Calculated properties

| Formula | Symmetry | Theory | Theoretical band gap [eV] |
|---|---|---|---|
| Rb2BiBS4 | P21/m | DFT (r2SCAN) | 1.9 |
| Mg3LaBa2 | #194 | DFT (r2SCAN) | 0.0 |